DFT results

ωB97X-D3(BJ) run on gas-phase addition of H2O to RuOF4 to form Ru(OH)2F4 (remark: spin-contaminated) finished: reaction entropy at 298 K and 1 bar = -106.2 J/(mol K), zero-point contribution to the reaction enthalpy = -1.4 kJ/mol